PBEsol gives the band of the antisymmetric Si-H stretch of SiH2 bonded to Ge and Si (one mode per cell) at the reacting site after the step Si2H6(g) → Si2H5* + H* (at neighbouring atoms of two dimers in one row (bare Si and bare Ge)) on clean Si(001)-(2×1) surface (computational cell 2.4 nm² in area) (remark: not checked against measurements; the product may have lower forms) an IIR per cell (E ⊥ surface) of 8.8 km/mol.
r2SCAN+rVV10 gives the band of the symmetric C-H stretch of CH3 bonded to Si (3 modes per cell) at the reacting site after the step O-H* + SiMe3(OEt) → O-SiMe3* + EtOH on a-SiO2 surface at a coverage of 4.1 OH/nm² (computational cell 1.5 nm² in area) (remark: not checked against measurements; one small patch, and a learned potential made the glass; the product may have lower forms) an IIR per cell (E ⊥ surface) of 3.0 km/mol.